formula  system  method  remark  result
bond-switch-generated a-SiO₂ of normal density  one Ar atom, passing through a ring of 8 Si and 8 O at one periodic cell's bottleneck, centred 2.03 Å from the nearest atom of the undisturbed structure, closest contact 2.62 Å between Ar of the gas and O of the glass  r2SCAN+rVV10  this method missed its lab check on average over such films; the glass is a bond-switching model  bottleneck energy of the easiest permeation path through the glass, relative to the permeant in vacuum 1.21 eV; energy barrier for diffusion along the easiest path through the glass (highest point minus lowest-energy site) 1.48 eV; ZPE correction to the permeation barrier 0.02 eV
organosilicate glass (SiCOH) with CH3/Si = 1/3 (Si₃₀C₁₀O₅₅H₃₀ model)  one CO2 molecule  PBE0-D3(BJ) on r2SCAN+rVV10 geometries  not checked against measurements; the glass is a bond-switching model; in some cells one of the path's saddles is unconfirmed, so the barrier may be too low  median activation energy of permeability for 5 model cells (peak of the lowest-barrier path across the glass, gas-phase reference) 0.34 eV; median diffusion activation energy ED (5 cells, maximum along the most favourable pathway through the glass, measured from the most stable site) 0.71 eV
amorphous SiOCN with 11% H (modelled as Si40O40N18C10H14)  one N2 molecule  r2SCAN+rVV10  not checked against measurements; the glass is a bond-switching model; for the intact gas, which may also react with the glass  median activation energy of permeability for 5 model cells (peak of the lowest-barrier path across the glass, gas-phase reference) 0.80 eV; ZPE-corrected permeation barrier (highest point on the lowest-barrier path through the glass, relative to the free gas, median of 5 cells) 0.86 eV; median diffusion activation energy ED (5 cells, maximum along the most favourable pathway through the glass, measured from the most stable site) 1.10 eV; diffusion barrier height ΔE‡ + ΔZPE (highest point of the easiest path through the glass minus the lowest site, median of 5 cells) 1.14 eV
Si₂₇C₁₈O₄₅H₅₄ supercell representing low-k OSG (SiCOH) with 2 terminal methyls per 3 Si  one CH4 molecule  rev-vdW-DF2 on r2SCAN+rVV10 geometries  not checked against measurements; the glass is a bond-switching model; in some cells the gas only turns or shifts at the saddle, or one of the path's saddles is unconfirmed, so the barrier may be too low, or a lower path may be missing, or the top is approximate, as no saddle converged, or what the saddle joins is unconfirmed, or the barrier is only a lower bound for its path  median activation energy of permeability for 5 model cells (peak of the lowest-barrier path across the glass, gas-phase reference) 0.23 eV; median diffusion activation energy ED (5 cells, maximum along the most favourable pathway through the glass, measured from the most stable site) 0.44 eV